Computed values

bare W(110), trimethoxy(phenyl)silane adsorbed, 1.13 nm² cell
functional: r2SCAN+rVV10
remark: crowded by its periodic images
shortest distance from the molecule's C to the surface's W: 2.18 Å
shortest distance from the molecule's O to the surface's W: 2.26 Å
shortest distance from the molecule's Si to the surface's W: 3.11 Å
elongation of the molecule's most stretched C-C bond on adsorption: 6 %
net Bader charge of the adsorbed molecule: -1.48 e